DFT results

| Compound | Case | Functional | Remark | E_seg(Be) vs. slab center, negative means segregation is favored [eV per Be] |
|---|---|---|---|---|
| freestanding (101)-oriented tetragonal ZrO2 (P42/nmc) thin film with a thickness of 6 cation layers | indexed on a 3.6 × 3.6 × 5.2 Å cell, bare, doped with 1 Be for Zr and 1 O vacancy per 45 Å² cell, dopants in the second cation layer | PBEsol on r2SCAN+rVV10 geometries | the same calculation in r2SCAN+rVV10 missed its lab check; the doped film is only metastable; the doped film is only metastable with the dopants in the middle | -0.943 |